Simulation summary

HISS gives Ti3AuN [Pm-3m] (+2% biaxial strain in the (001) plane) (remark: doubtful: the cells may be in different spin or electronic states, so their differences needn't come from the stated change; without LO-TO splitting) a highest zone-center phonon frequency of 710 cm⁻¹.
DFT-LDA predicts that Hf2TiSe3S3 [P1] (at 1.5 GPa) (remark: doubtful: the gap is so narrow that the bands may be crossed or inverted) has a calculated band gap of 0.03 eV.